First-principles data

Ti2GeSi3 [C2221] by r2SCAN → volume per atom 14.4 Å³/atom